Q: What does transition-state theory on HSE06-D3(BJ)//r²SCAN+rVV10 (no better than guessing on published processes) give for the initial uptake of SiCl4 with no inhibitor on H/Si(100)-(2×1) (1 H per dimer atom) vs a-SiO2 (OH density 4.1 nm⁻²) (P_prec = 10 Pa) (remark: r2SCAN+rVV10 missed its lab check on sticking probabilities; first steps on ideal surfaces, not a film's selectivity; one patch of a glass that a learned potential made; the limits are for a further step that takes 1 s or no time; the reference surface relaxed to a lower form; the slab has a lower form; this approach missed its lab check on selectivity; uptake on H-terminated Si may be too high)?
A: The lower limit on log10 of the uptake rate on H-terminated Si normalized to that on SiO2 at 400 °C is -6.7, the lower limit on log10 of the uptake rate on H-terminated Si normalized to that on SiO2 at 500 °C is -5.7, the lower limit on log10 of the uptake rate on H-terminated Si normalized to that on SiO2 at 600 °C is -4.9, the upper-bound log10 relative uptake rate on H-passivated Si with respect to SiO2 at 400 °C is -3.9, the upper-bound log10 relative uptake rate on H-passivated Si with respect to SiO2 at 500 °C is -3.3 and the upper-bound log10 relative uptake rate on H-passivated Si with respect to SiO2 at 600 °C is -2.8.